Formula, Functional, Remark, BDE(0 K) [eV]
gas-phase dissociation MoOCl(NEtMe) → MoOCl + NEtMe, ωB97M-V//ωB97X-D3(BJ), not checked against measurements; a ground state's spin is unsure, 3.33